Computed values

Within r²SCAN+U+rVV10, KTlCoCl4 [P21/m] is found to have a nearest neighbours (Co–Cl) of 2.26 Å, a nearest neighbours (K–Cl) of 3.10 Å and a nearest neighbours (Tl–Cl) of 3.12 Å.